First-principles data

| crystal | space group | case | method | remark | result |
|---|---|---|---|---|---|
| diamond cubic silicon | Fd-3m | Cr interstitial next to B on a lattice site, S = 5/2 center, net charge 0, symmetry ~C3v | DD-PBE0 on HSE06 geometries | - | net spin on all the B atoms 0.08 electrons; net spin on all the Cr atoms 3.54 electrons; net spin on all the Si atoms 1.38 electrons |
| α-quartz SiO2 | P3221 | B on Si's site next to N on O's site, charge +1, spin 1/2, about C1 symmetry | hybrid DFT (HSE06) | - | net spin on all the B atoms -0.01 electrons; net spin on all the N atoms 0.66 electrons; net spin on all the O atoms 0.33 electrons; net spin on all the Si atoms 0.01 electrons |
| β-silicon nitride | - | P substitutional on Si next to a B substitutional on Si, q = -1, S = 1/2, approximately C1 symmetry | PBEsol on HSE06 geometries | this charge is never the stable one | net spin on all the B atoms 0.05 electrons; net spin on all the N atoms 0.38 electrons; net spin on all the P atoms 0.33 electrons; net spin on all the Si atoms 0.24 electrons |
| hexagonal boron nitride | - | N-site vacancy, lattice parameters fixed at measured values, defect charge 0, total spin 1/2, approximate point group Cs | PBEsol on HSE06 geometries | - | net spin on all the B atoms 0.85 electrons; net spin on all the N atoms 0.15 electrons |
| 4H-silicon carbide | P63mc | N substitutional on C next to a B substitutional on C, 4H polytype, charge +1, spin 1/2, on the hexagonal site of C and the quasi-cubic site of C, about C1 symmetry | r2SCAN on HSE06 geometries | - | net spin on all the B atoms 0.29 electrons; net spin on all the C atoms 0.54 electrons; net spin on all the N atoms 0.00 electrons; net spin on all the Si atoms 0.17 electrons |